Calculated properties

When a vacuum-separated ZrO$_{2}$ (001) slab containing 6 cation layers and constructed from the monoclinic structure (space group P21/c) (2 × 1 lateral supercell, no passivation, Mg_Zr ×1 and V_O ×1 per 54 Å² cell, dopants in the mid-slab layers) is calculated with r²SCAN+rVV10 (remark: not checked against measurements; the doped film is only metastable), the mean effective coordination number (ECoN) of Mg is 4.9, the ⟨d$_{bond}$⟩ of Mg is 2.041 Å, the ⟨q$_{Bader}$⟩ of Mg is 1.69 e, the separation of the closest Mg–V_O pair is 2.30 Å and the mean Δ(bond vector) far from dopants is 0.13 Å.